DFT results

Compound	Symmetry	Theory	Result
MgHgPb	F-43m	r²SCAN	magnetic moment 0.00 μ_B/atom
Bi₂Cd₂Rb	I4/mmm, tetragonal	r²SCAN+rVV10	width of the transparency window above the lowest plasmon 0.56 eV; photon-energy span of the hyperbolic band 0.00 eV; chroma 7; L* 69; a* value -3; CIE 1976 colour parameter b* -6
H₂₀Si₁₇O₇F₁₄	P1, triclinic	HSE06	calculated smallest direct gap 4.74 eV
LuRh3B2	P6/mmm	PBE	lowest plasma frequency ωp along any direction 2.64 eV; maximum plasma frequency over all directions 7.31 eV; root-mean-square band velocity at EF 5.53 10⁵ m/s; resistivity × mean free path (ρλ) 12.9 10⁻¹⁶ Ω m²; ρλ along the best axis 5.8 10⁻¹⁶ Ω m²; resistivity–mean free path product along the least favorable axis 32.9 10⁻¹⁶ Ω m²